Q: What does hybrid DFT (HSE06) give for Zn(C2NF3)2(AsF6)2 (P21/c)?
A: The theoretical electronic band gap is 8.18 eV.

Task: estimate the r²SCAN+U result for Cs3Cu2F7 (I4/mmm).
Answer: theoretical electronic band gap 2.02 eV

Q: What does hybrid DFT (HSE06) give for Li2CuP4O12 (P-1)?
A: The theoretical electronic band gap is 4.36 eV.

Q: What does hybrid DFT (HSE06) give for LaAu3Sb2 (P-1)?
A: The theoretical electronic band gap is 0.00 eV.

Task: estimate the DFT (r2SCAN) result for Pd2VO6 (P42/mnm).
Answer: theoretical electronic band gap 0.08 eV

Task: estimate the DFT (r2SCAN) result for CuHg2Pt2O6 (C2/m).
Answer: theoretical electronic band gap 0.00 eV

Task: estimate the DFT (r2SCAN) result for NbMn4Sn (F-43m).
Answer: theoretical electronic band gap 0.00 eV

Task: estimate the hybrid DFT (HSE06) result for RbNaIn2Br4 (P2/m).
Answer: theoretical electronic band gap 2.91 eV

Task: estimate the hybrid DFT (HSE06) result for BaYbCo4O7 (Cc).
Answer: theoretical electronic band gap 1.93 eV

Q: What does hybrid DFT (HSE06) give for CdInPS (R3m)?
A: The theoretical electronic band gap is 1.58 eV.

Task: estimate the hybrid DFT (HSE06) result for C36H30Cl4O2P2Ti (P-1).
Answer: theoretical electronic band gap 3.63 eV

Q: What does DFT (r2SCAN) give for Zr2NiSi (Amm2)?
A: The theoretical electronic band gap is 0.00 eV.

Q: What does hybrid DFT (HSE06) give for Li2TlAsBr6 (R-3)?
A: The theoretical electronic band gap is 2.96 eV.

Q: What does DFT (r2SCAN) give for RbAcPd6O8 (Pm-3)?
A: The theoretical electronic band gap is 0.00 eV.

Q: What does hybrid DFT (HSE06) give for NaFe2I2Br6 (P-1)?
A: The theoretical electronic band gap is 1.16 eV.

Task: estimate the hybrid DFT (HSE06) result for Ge2ON2 (Cmc21).
Answer: theoretical electronic band gap 4.43 eV